Task: estimate the r2SCAN+U result for F1 Fe1 O3 Te1 (space group P21/c).
Answer: hole mass (at 12° from c) 3.6 m_e, hole mass (along b) 4.5 m_e and hole mass (at 12° from the normal to the bc plane) 7.4 m_e

Task: estimate the r2SCAN+rVV10 result for Be1 Cs1 I3 (space group C2/m).
Answer: volume 39.5 Å³/atom

Q: What does r2SCAN+U give for O8 P2 Rb2 V1 (space group Pnma)?
A: The site moments (V) is 0.71 μB.

Q: What does r2SCAN meta-GGA give for Ge1 Zr1 (space group Cmcm)?
A: The states at the Fermi level per eV per atom of its element (Zr 4d) is 0.45, the states at the Fermi level per eV per atom of its element (Ge 4s) is 0.017 and the states at the Fermi level per eV per atom of its element (Ge 4p) is 0.092.